At the mBEEF level, a slab cut parallel to the (110) plane of CaSc₄Pd₅ (about 9 Å thick (on the ordered crystal's own axes)) shows a density of states within about 0.2 eV of the Fermi level of 0.588 states/eV per atom.
At the HSE level, the neutral point defect Vac(Zr) (site 2 of 2) in ScHfZr₆ (P6̄m2) (24-atom cell, from the pure elements) (remark: doubtful: it includes the strain energy of another functional's geometry) shows a formation energy of 2.75 eV.